The Sn_{Ta} defect (site 2 of 2) in ordered Ta0.75Nb0.25C (space group Cmmm, orthorhombic) (1 in 12) was studied in r²SCAN, where its lattice parameter a equals 6.348 Å, its lattice constant b equals 8.970 Å, its c-axis length equals 3.167 Å, its average distance from the dopant site to its 6 nearest neighbors equals 2.254 Å and its lattice volume change on a per-atom basis equals 1.141 %.
Within GGA-PBE, Al6NbTi (space group Cmmm, orthorhombic) is found to have a density of states N(E) averaged over approximately E_F ± 0.4 eV of 0.330 states/eV per atom.